solid Al(C6H15N)Br3 (C6H15N has SMILES CCN(CC)CC) (molecular crystal, space group Pna21, 4 formula units per primitive cell, an ordered model of a disordered crystal) was studied in r2SCAN+rVV10//rev-vdW-DF2 (remark: the same calculation in rev-vdW-DF2 missed its lab check on differences between like compounds), where its static sublimation energy (no vibrations) equals 116.1 kJ/mol and its sublimation enthalpy at 298 K (estimated as the static energy minus 2RT) equals 111.1 kJ/mol.
Within harmonic transition-state theory on optB88-vdW//rev-vdW-DF2, hydrogenation of the surface acac ligand to Hacac* by CH3CH2OH*, leaving CH3CH2O*, on Co(0001) (Hacac: acetylacetone (enol), acac: acetylacetonate) (remark: the same calculation in rev-vdW-DF2 missed its lab check on barriers) is found to have a log10 of the forward rate constant in s⁻¹ (200 °C, per site at unit coverages) of 10.9, a log10 of the forward rate constant in s⁻¹ (300 °C, per site at unit coverages) of 11.1, a log10 of the forward rate constant in s⁻¹ (400 °C, per site at unit coverages) of 11.2 and a log10 of the backward rate constant in s⁻¹ (300 °C, per site at unit coverages) of 10.5.
Hafnium at the aluminum position (HfAl) in alpha-alumina [No. 167] (charge 0, spin 1/2, about C3 symmetry, nucleus: Al with 6 O at 1.82 to 1.99 Å, 2.91 Å from the atom with the most spin, mean of 3 alike) was studied in r2SCAN on HSE06 geometries (remark: the isotropic part lacks core polarization), where its isotropic ²⁷Al hyperfine coupling a equals 13.1 MHz and its axial ²⁷Al hyperfine coupling b (A∥ = a + 2b) equals 0.46 MHz.
The 13 O atoms (those within 4 Å of the defect) at interstitial H (charge -1; as H on metal; nearest metals In at 1.8 Å, In at 2.8 Å, Zn at 3.1 Å, Ga at 3.1 Å and Zn at 3.3 Å) in amorphous InGaZnO4 (cooled at 270 K/ps) was studied in DFT (r2SCAN) (remark: not checked against measurements; a learned potential made the glass; usually not the lowest form at this charge; without the cell's charged background, about 0.2 eV higher per unit of positive charge), where its mean initial-state O 1s binding-energy shift (relative to the same atoms without the defect) equals -0.12 eV.
Within PW6B95-D3(BJ)//ωB97X-D3(BJ), the reactant complex of the gas-phase silylation RhCl(CO)2 + Si2Cl6 → Rh(SiCl3)(CO)2 + SiCl4 (singlet) (remark: not checked against measurements) is found to have an enthalpy at 298 K relative to the separated reactants of -69.0 kJ/mol.
Within r2SCAN+rVV10 on r2SCAN geometries, interstitially incorporated Cu in amorphous GeS2 (charge +1, mean over cells) (remark: not checked against measurements; a learned potential made the glass; the guest binds to a flaw of the glass in some cells) is found to have a barrier to migrate 10 Å from its lowest site of 0.74 eV.
Within DFT (LDA), polar orthorhombic (Pca21) ZrO2 with Gd on 12.5% of the cation sites, Ge on 6.25% of the cation sites and compensating vacancies on 3.12% of the O sites (stress-free, one quasi-random Zr26Gd4Ge2O62 cell, single domain, axis 1 the long one and 3 along the polarization as counted from fluorite) (remark: not checked against measurements; the polar phase is strongly distorted) is found to have an elastic constant C44 of 61 GPa, an elastic constant C55 of 60 GPa and an elastic constant C66 of 80 GPa.
Within DFT-PBEsol, molybdenum cluster (n = 4) on a bare TiN(111) substrate with an titanium-terminated surface (lowest form found, unreacted with the surface) (remark: the same calculation in r2SCAN+rVV10 missed its lab check; includes a change of the slab's own moment; the program warned about an electronic state; the slab's magnetism may be an artefact) is found to have a binding energy per atom against isolated adatoms (positive if bound) of 1.01 eV and an energy to detach one atom as an isolated adatom of 1.51 eV.